DFT results

formula	space group	case	functional	remark	result
V2SiO5	I4_1/amd	under uniaxial strain of -4.5% in the [001] direction	DFT-PBEsol	-	average volume per atom 10.7 Å³/atom
SnCuPd2	I4/mmm	-3% (010) biaxial strain	DFT-HSE06	-	average volume per atom 15.3 Å³/atom
CdMgSTe	P3m1	-	DFT-HSE06	-	a 4.358 Å; c-axis lattice parameter 7.085 Å; volumetric mass density 4.223 g/cm^3; avg. NN distance r_NN 2.559 Å; minimum distance from S to its nearest neighbors 2.438 Å; maximum first-shell S–neighbour separation r_max 2.622 Å
Ba2Mg2P2O	I4/mmm	-	DFT-r2SCAN	-	calculated VBM–CBM gap 0.74 eV
Ta2CoAl3	R-3m	+1% uniaxial strain along [11-20]	DFT-HSE06	-	average volume per atom 14.5 Å³/atom
TiW4Ta2	R-3m	-	DFT-PBEsol	-	density of states N(E) averaged over approximately E_F ± 0.2 eV 0.980 states/eV per atom; G_H 84.33 GPa; modulus of elasticity (Hill average) 227.7 GPa; elastic tensor component C11 361.0 GPa; elastic tensor component C12 196.2 GPa; elastic tensor component C13 194.8 GPa
GaInS2Se	Cm	+2.25% (001) biaxial strain	MACE-MPA-0 (machine-learned potential)	without LO-TO splitting	highest Γ-point phonon frequency 305 cm-1
BiAu	Cmcm	-	BEEF-vdW	-	lowest zone-center optical phonon frequency (negative if imaginary) 38.31 cm-1
MnPdPt2O6	Cmmm	-	DFT-r2SCAN	not the ground state	volumetric mass density 9.480 g/cm^3; avg. NN distance r_NN 2.021 Å; a 7.127 Å; lattice parameter b 10.04 Å; c-axis lattice parameter 3.171 Å; average distance between Pt and its 4 nearest neighbours 2.021 Å
Mg2HgZn2Te5	R3m	at 2 GPa	PET-OMAD-S (machine-learned potential)	-	lowest zone-center optical phonon frequency (negative if imaginary) 10.40 cm-1
Zn2CuPd	P4/mmm	-	AM05	without LO-TO splitting	highest Γ-point phonon frequency 225 cm-1
TiPd2	I4/mmm	+1% uniaxial strain along [100]	vdW-DF2	-	average volume per atom 16.8 Å³/atom